Fe11Pt5 in P4/mmm, (100) surface; r2SCAN; specific surface energy: 2.24 J/m2
intermetallic Mn5Fe5Ga2(31-3) in C2/m; r2SCAN; specific surface energy: 1.81 J/m2
intermetallic InAlBi2(101) in I-42d; r²SCAN+rVV10; specific surface energy: 0.57 J/m2
yttrium lead sulfide Y4PbS2 in Cmcm, (130)-oriented surface; r²SCAN+rVV10; specific surface energy: 0.93 J/m2
HoRh4Si2 in Pnma, (211) surface; r2SCAN; specific surface energy: 2.02 J/m2
intermetallic Hf2Ga2Al(111) in Fdd2; r2SCAN; specific surface energy: 1.92 J/m2
Fe14CoGa in Cmmm, (110) surface; r2SCAN; specific surface energy: 2.48 J/m2
gallium aluminum nitride GaAlN2 in Pna2_1, (010)-oriented surface; r²SCAN+rVV10; specific surface energy: 2.45 J/m2